Simulation summary

Ag2 Ge1 S3 Se1 Sr1 (P1, no. 1)
functional: MS0
electron band mass: 0.27 m₀